DFT results

| Crystal | Symmetry | Case | Method | Remark | Result | lab value |
|---|---|---|---|---|---|---|
| Na2CuIn3Hf3S12(001) surface | P-1, no. 2 | - | r²SCAN+rVV10 | - | surface energy 0.34 J/m² | - |
| In18WN20 | P21/m | - | r2SCAN meta-GGA | - | shear modulus 51 GPa; Young's modulus 135 GPa | - |
| Ba4Zn4Ge19 | R3c, no. 161 | - | HSE06 hybrid DFT | - | calculated least direct gap 0.55 eV; calculated band gap with spin-orbit coupling 0.55 eV | - |
| V3Pd21In8 | Fm-3m, no. 225 | - | r2SCAN meta-GGA | - | largest atomic moment 1.85 μB; magnetisation 0.00 T; size of the spin polarisation at Fermi level 0.00 %; lead of parallel spins over the best other order -70.9 meV per magnetic atom | - |
| NaBiSiO5 | Pnma, no. 62 | - | r2SCAN meta-GGA | - | net moment 0.00 μB per atom | - |
| ZnAl2O4 spinel | Fd-3m | F on O's site | a hydrogen-like model (on r²SCAN's band mass) | a hydrogen-like estimate | dopant donor level below the conduction-band bottom, by HSE06 0.07 eV; defect's deepest level by HSE06, from the nearer band edge 0.07 eV | - |
| lead titanate | R-3, no. 148 | - | HSE06 hybrid DFT | - | net moment 0.00 μB per atom | - |
| TaPtGa | F-43m | neutral Ga vacancy, Ga-rich | r2SCAN meta-GGA | - | defect formation energy 4.54 eV | - |
| YbNiGe | Pnma, no. 62 | - | r2SCAN meta-GGA | - | shear modulus 49 GPa; Young's modulus 127 GPa | - |
| CdBeSe2 | Pna21 | - | r2SCAN meta-GGA | - | volume 22.2 Å³ per atom | - |
| Th7Co4Ge2Si7 | Pm, no. 6 | compare: mixture | PBEsol against the same mixture relaxed again | - | energy in PBEsol above the mixture of its competing phases 29 meV per atom | - |
| Al2Si2O7 | P21/c, no. 14 | - | r²SCAN0 | - | calculated least direct gap 8.67 eV; density 3.64 g/cm³; energy above competing phases 56 meV/atom | Al2Si2O7 (metakaolinite): density = 2.6 g/cm³ (298 K) |